Calculated properties

We ran DFT-r2SCAN on P at the Σ9 (114)[1-10] symmetric tilt grain boundary in fcc Rh (one solute atom per 1.23 nm²) (remark: this method missed its lab check) and found that its segregation energy from a substitutional site in bulk Rh (negative if bound) (most stable site) is -0.96 eV.